Computed values

* a free-standing (110) film of 8 cation layers cut from monoclinic (P21/c) Hf0.5Zr0.5O2, Hf and Zr in alternate planes, with 3 HCl taken up on each face per 38 Å² cell: r2SCAN+rVV10 (remark: not checked against measurements; sensitive to the arrangement of H) change from the bulk in the spacing between cation layers 7 and 8 (counted from the face with the higher vacuum level) 6.4 %
* a free-standing (101) film of 8 cation layers cut from polar orthorhombic (Pca21) ZrO2, polar axis c, with 3 × (O replaced by 2 F) on each face per 37 Å² cell: r2SCAN+rVV10 (remark: not checked against measurements; it may have no barrier to the lower form; only metastable) change from the bulk in the spacing between cation layers 7 and 8 (counted from the polarization's positive face) 1.1 %